First-principles data

We ran linear response in PBEsol on trigonal ScBeBr [P-3m1, no. 164] and found that its total EPC strength is 0.47.
When orthorhombic PdSrAsP [Amm2, no. 38] is calculated with r2SCAN+rVV10, the formation energy is -0.9 eV per atom.
We ran r2SCAN+rVV10 on 3R beta-indium sesquiselenide and found that its computed Kane energy EP of the lowest direct interband transition is 0.06 eV and its computed absorption onset offset E_onset − Eg is 0.62 eV.
We ran r2SCAN meta-GGA on Zn2NI [Pnma] and found that its computed E_gap is 2.3 eV.
We ran the Bethe-Salpeter equation (on r2SCAN's bands) on tetragonal AlPS4 (aluminium thiophosphate) [P-42c, no. 112] and found that its total oscillator strength per unit volume of the lowest-energy bright exciton is 0.51 per nm³, its ΔEST is 323.4 meV, its oscillator strength of the first bright exciton along its strongest polarization direction is 1.5 per nm³, its Eb^BSE (lowest singlet exciton) is 1.202 eV and its first bright exciton energy above S1 is 629 meV.
When orthorhombic TcP2 [Pnnm, no. 58] is calculated with r2SCAN meta-GGA, the density ρ is 5.87 g cm⁻³, the energy above the convex hull of competing phases is 118 meV atom⁻¹, the cohesion energy is 4.79 eV per atom and the density of states at the Fermi energy is 0.53 per eV per atom.
When hexagonal Nb2Zr3Si3B [P63/mcm, no. 193] is calculated with r2SCAN meta-GGA, the density ρ is 6.28 g cm⁻³, the energy above the convex hull of competing phases is 38 meV atom⁻¹, the cohesion energy is 6.46 eV per atom and the density of states at the Fermi energy is 0.29 per eV per atom.
We ran r2SCAN+rVV10 on orthorhombic Sr3P4 [Fdd2, no. 43] and found that its total magnetic moment per atom is 0.0 μB/atom.
When hexagonal GaAuZr [P-6m2, no. 187] is calculated with r2SCAN meta-GGA, the r2SCAN resistivity of a square wire of width 8 nm at room temperature is 101.4 μΩ cm.
We ran r2SCAN meta-GGA on triclinic BaSb2Te2S2 [P-1, no. 2] and found that its average volume per atom is 35 Å3/atom.
When trigonal Ti2Li2CO2 [P-3m1, no. 164] is calculated with r2SCAN meta-GGA, the average volume per atom is 9 Å3/atom.
We ran PBEsol with the coupling to phonons on tetragonal Ti2CN [I41/amd, no. 141] and found that its electronic heat capacity coefficient γel is 3.93 mJ/(mol K²).
When rhombohedral ScNaSe2 [R-3m, no. 166] is calculated with r2SCAN meta-GGA, the electron effective mass m* is 0.64 m_e.
We ran r2SCAN+rVV10 on Li3BiS3 [P4/nmm] and found that its formation energy is -1.1 eV per atom.
We ran r2SCAN+rVV10 on MgAl2F8 [C222] and found that its density ρ is 2.60 g cm⁻³, its energy above the convex hull of competing phases is 91 meV atom⁻¹ and its cohesion energy is 5.30 eV per atom.
We ran isotropic Eliashberg theory in PBEsol on hexagonal Rh6LaSi4 [P-6m2, no. 187] and found that its isotropic Eliashberg Tc is 0.0 K.
We ran r2SCAN meta-GGA on orthorhombic UPtO4 [Immm, no. 71] (temperature: 600, doping: 20) and found that its electron conductivity effective mass m*c (n = 10²⁰ cm⁻³, T = 600 K) is 10.95 m_e, its n-type Nv*K* at 600 K and a carrier density of 10²⁰ cm⁻³ is 0.5, its best-axis power factor S²σ at optimal electron doping at 600 K for a relaxation time of 10 fs is 32.7 μW/(cm K²), its conductivity effective mass at a hole concentration of 10²⁰ cm⁻³ and 600 K is 1.47 m_e, its Nv*K* for holes (p = 10²⁰ cm⁻³, T = 600 K) is 1.9 and its maximum p-type power factor along the best axis at 600 K (τ = 10 fs) is 66.0 μW/(cm K²).
When tetragonal GaZnBS4 [I-4, no. 82] (temperature: 300, doping: 19) is calculated with r2SCAN meta-GGA, the m*_cond (10¹⁹ electrons/cm³, 300 K) is 0.48 m_e, the n-type complexity factor Nv*K* at room temperature and n = 10¹⁹ cm⁻³ is 1.1, the best-axis power factor S²σ at optimal electron doping at room temperature for a relaxation time of 10 fs is 3.6 μW/(cm K²), the conductivity effective mass m*c for 10¹⁹ cm⁻³ p-type doping at room temperature is 0.88 m_e, the p-type complexity factor Nv*K* at room temperature and p = 10¹⁹ cm⁻³ is 4.2 and the maximum p-type power factor along the best axis at room temperature (τ = 10 fs) is 26.4 μW/(cm K²).
We ran HSE06 hybrid DFT on rhombohedral Sn2ZnMgO6 [R3, no. 146] and found that its formation energy is -1.9 eV per atom.
When rhombohedral BiMgSrH [R-3m, no. 166] (element: Sr) is calculated with PBEsol, harmonic, the one-dimensional root mean square displacement of strontium atoms at 298 K (PBEsol) is 0.134 Å.
When trigonal Ir3NaO9 [P-3m1, no. 164] is calculated with r2SCAN meta-GGA, the maximum local magnetic moment is 0.60 μ_B, the net magnetization is 0.15 T and the magnitude of the spin polarisation of the Fermi-level density of states is 12 %.
We ran r2SCAN meta-GGA on monoclinic Ca4HF7 [Pm, no. 6] and found that its average volume per atom is 12 Å3/atom.
We ran r2SCAN meta-GGA on orthorhombic VTaAg2O6 [Pmc21, no. 26] and found that its total magnetic moment per atom is 0.0 μB/atom.
When LiBeF3 [Ama2] is calculated with r2SCAN+rVV10, the computed E_gap is 8.4 eV.
We ran r2SCAN+rVV10 on trigonal GaMg2Te2I3 [P3m1, no. 156] (remark: or more) and found that its mh* along the heaviest direction is 50 m_e.
We ran r2SCAN meta-GGA on Na3Cu3OTe2 [P31m] and found that its density ρ is 4.80 g cm⁻³, its energy above the convex hull of competing phases is 177 meV atom⁻¹ and its cohesion energy is 3.12 eV per atom.
When orthorhombic Co2BaGe2O7 [Pnma, no. 62] is calculated with r2SCAN meta-GGA, the computed lowest direct bandgap is 1.40 eV.
We ran r2SCAN+D4 on orthorhombic HgCuSeCl [Pbam, no. 55] and found that its minimum VB1–VB2 splitting over states near the VBM is 0.00 eV, its hole effective mass in the lightest direction is 0.36 m_e, its mh* along the heaviest direction is 10.3 m_e and its energy separation to the next band at the valence band maximum is 0.09 eV.
When ScTaTcIr [F-43m] is calculated with r2SCAN meta-GGA, the density ρ is 13.27 g cm⁻³, the cohesion energy is 7.10 eV per atom and the density of states at the Fermi energy is 0.131 per eV per atom.
When tetragonal PdMgSr [P4/nmm, no. 129] is calculated with r2SCAN meta-GGA, the total magnetic moment per atom is 0.0 μB/atom.
When hexagonal In2SrAs2 [P63/mmc, no. 194] is calculated with r2SCAN meta-GGA, the computed E_gap is 0.0 eV.
When orthorhombic TaCaNaS4 [Pnma, no. 62] is calculated with r2SCAN+rVV10 with independent particles and HSE06's gap, at long wavelengths, the Δn(ω→0) in the IPA is 0.098 and the independent-particle refractive index in the long-wavelength limit is 2.15.